crystalline NbZr in contact with a-ZrO<sub>2</sub>, with 7 O/nm² at the interface by r2SCAN (remark: a learned potential made the glass; this method failed its lab check) => gate electrode EWF 3.699 eV
Pb<sub>0.5</sub>Sr<sub>0.5</sub>TiO<sub>3</sub>/La<sub>0.5</sub>Y<sub>0.5</sub>Al<sub>0.75</sub>Sc<sub>0.25</sub>O<sub>3</sub> heterojunction on SrTiO<sub>3</sub>(001) by a dielectric-dependent hybrid + spin-orbit coupling (remark: this method failed a lab check: barrier for electrons) => ΔE<sub>c</sub> (La0.5Y0.5Al0.75Sc0.25O3 relative to Pb0.5Sr0.5TiO3) 3.080 eV
AlP (110) (F-43m) covered by OsSi (110) (P2<sub>1</sub>3) by r²SCAN+rVV10 with HSE06 band edges => ΔE<sub>v</sub> (OsSi relative to AlP) 1.67 eV, ΔE<sub>c</sub> (OsSi relative to AlP) 0.20 eV
NiAl (110) (Pm-3m) covered by ZrN (100) (Fm-3m) by r²SCAN+rVV10 => work of separation W<sub>sep</sub> 2.16 J m-2, shortest interatomic distance across the interface 1.99 Å, Φ(ZrN) − Φ(NiAl) -2.77 eV
Lu3Si5 on InAs(110) by r²SCAN with HSE06 band edges (remark: this method failed a lab check: a barrier's change between two contacts on one III–V crystal; this method failed a lab check: a barrier's change between two nitrides or other such compounds on Si or Ge) => n-type Schottky barrier height -0.71 eV, p-type Schottky barrier height 0.95 eV
Zn substituting for Ga at the As-terminated ErAs(001)/GaAs(001) interface, 1.56×10¹⁴ per cm² by HSE06 (remark: an idealized interface; the same calculation in r2SCAN failed its lab check on Si and Ge) => energy for Ga-site substitution in the GaAs interior with respect to the main interfacial site 0.10 eV, relative energy E<sub>rel</sub> at the gallium site in the 4th atomic plane of GaAs (main interface site as reference) 0.00 eV, dopant energy on the Ga lattice site in the second GaAs atomic layer from the interface, relative to the primary interface site 0.07 eV
P63/mmc NbSe2(0001) on Fd-3m Si(111) by r²SCAN+rVV10 with HSE06 band edges (remark: this method failed a lab check: a barrier's change between two metals on one substrate) => n-type Schottky barrier height 0.19 eV, p-type Schottky barrier height 0.93 eV
KNbO<sub>3</sub>/LaSc<sub>0.5</sub>Al<sub>0.5</sub>O<sub>3</sub> heterojunction on SrTiO<sub>3</sub>(001) by a dielectric-dependent hybrid + spin-orbit coupling (remark: this method failed a lab check: barrier for electrons) => ΔE<sub>c</sub> (LaSc0.5Al0.5O3 relative to KNbO3) 3.459 eV
amorphous SiO<sub>2</sub>/largely crystalline HfO<sub>2</sub> with an oxide layer whose cations are 75% P and 25% Zr by r2SCAN (remark: a learned potential made the glass) => change in threshold voltage -0.471 V, added stack thickness Δt 3.616 Å, energy per cation relative to the crystalline oxide -0.534 eV
Pnnm FeSe2(001) on C2/c Nb2O5(100) by r²SCAN+rVV10 => work of separation W<sub>sep</sub> 0.75 J m-2, shortest interatomic distance across the interface 2.00 Å, interface dipole (ID) -0.31 eV
W<sub>2</sub>C (010) (Pbcn) covered by Ta (110) (Im-3m) by r²SCAN+rVV10 => work of separation W<sub>sep</sub> 5.43 J m-2, shortest interatomic distance across the interface 2.14 Å, Φ(Ta) − Φ(W<sub>2</sub>C) 0.28 eV
LaPt<sub>2</sub> (111) (Fd-3m) covered by CaAg (010) (Cmcm) by r²SCAN+rVV10 => shortest interatomic distance across the interface 2.65 Å, Φ(CaAg) − Φ(LaPt<sub>2</sub>) -1.23 eV
1L-W<sub>0.25</sub>Mo<sub>0.75</sub>Se<sub>2</sub>/1L-HfSeS by HSE06 with r²SCAN's spin-orbit shift => theoretical energy gap of HfSeS 1.411 eV, theoretical energy gap of W0.25Mo0.75Se2 1.776 eV
In<sub>0.125</sub>Ga<sub>0.875</sub>As<sub>0.5625</sub>Sb<sub>0.4375</sub>/Al<sub>0.25</sub>Ga<sub>0.75</sub>As<sub>0.5</sub>Sb<sub>0.5</sub> heterojunction on GaP<sub>0.375</sub>Sb<sub>0.625</sub>(001) by HSE06 + spin-orbit coupling => ΔE<sub>c</sub> (Al<sub>0.25</sub>Ga<sub>0.75</sub>As<sub>0.5</sub>Sb<sub>0.5</sub> relative to In<sub>0.125</sub>Ga<sub>0.875</sub>As<sub>0.5625</sub>Sb<sub>0.4375</sub>) 0.342 eV, ΔE<sub>v</sub> (In<sub>0.125</sub>Ga<sub>0.875</sub>As<sub>0.5625</sub>Sb<sub>0.4375</sub> relative to Al<sub>0.25</sub>Ga<sub>0.75</sub>As<sub>0.5</sub>Sb<sub>0.5</sub>) 0.095 eV, theoretical energy gap of In<sub>0.125</sub>Ga<sub>0.875</sub>As<sub>0.5625</sub>Sb<sub>0.4375</sub> 0.637 eV, theoretical energy gap of Al<sub>0.25</sub>Ga<sub>0.75</sub>As<sub>0.5</sub>Sb<sub>0.5</sub> 1.074 eV
1L-MoSeS/1L-ZrS<sub>2</sub> by r²SCAN+rVV10 with HSE06 band edges (remark: this method failed a lab check: barrier for holes) => ΔE<sub>v</sub> (ZrS<sub>2</sub> relative to MoSeS) -0.678 eV
HfSiO<sub>4</sub> (101) (I4<sub>1</sub>/amd) covered by NbPd<sub>3</sub> (101) (I4/mmm) by r²SCAN+rVV10 (remark: this method failed a lab check: work of separation) => work of separation W<sub>sep</sub> 2.30 J m-2
TaSb<sub>2</sub> (20-1) (C2/m) covered by NbSb<sub>2</sub> (20-1) (C2/m) by r²SCAN+rVV10 => work of separation W<sub>sep</sub> 2.03 J m-2, shortest interatomic distance across the interface 2.79 Å, Φ(NbSb<sub>2</sub>) − Φ(TaSb<sub>2</sub>) -0.04 eV
Co<sub>2</sub>B (110) (I4/mcm)/GeTe (111) (Fm-3m) contact by r²SCAN+rVV10 with HSE06 band edges (remark: this method failed a lab check: a barrier's change between two metals on one substrate) => n-type Schottky barrier height 0.28 eV, p-type Schottky barrier height 0.00 eV
Nb<sub>2</sub>AlC (0001) (P6<sub>3</sub>/mmc)/SrMnO<sub>3</sub> (111) (Pm-3m) contact by r²SCAN+rVV10 with HSE06 band edges (remark: this method failed a lab check: a barrier's change between two metals on one substrate) => n-type Schottky barrier height 0.37 eV, p-type Schottky barrier height 1.58 eV
Sr<sub>2</sub>Nb<sub>2</sub>O<sub>7</sub> (010) (Cmc2<sub>1</sub>) covered by ThNi<sub>2</sub> (10-10) (P6/mmm) by r²SCAN+rVV10 => shortest interatomic distance across the interface 2.25 Å, interface dipole (ID) -0.42 eV
c-BN (001) contacted by HfRh<sub>3</sub> by r2SCAN => interface energy per unit area 3.82 J m-2
WS<sub>2</sub> (0001) (P6<sub>3</sub>/mmc) covered by Ta<sub>3</sub>AlC<sub>2</sub> (0001) (P6<sub>3</sub>/mmc) by r²SCAN+rVV10 (remark: this method failed a lab check: work of separation) => work of separation W<sub>sep</sub> 2.22 J m-2
H (interstitial) at the boundary between the Si<sub>0.5</sub>Ge<sub>0.5</sub> layer and the underlying Si(111), 1.95×10¹⁴ per cm² by HSE06 (remark: the alloy is an ordered stand-in) => ΔE (interstitial in Si bulk minus main interface site) 0.00 eV, ΔE (interface interstitial minus main interface site) 0.00 eV, ΔE (main interface site → interstitial site in bulk Si<sub>0.5</sub>Ge<sub>0.5</sub>) 0.01 eV
ZnO (0001) contacted by PtSn<sub>2</sub> by r2SCAN => interface energy per unit area -0.16 J m-2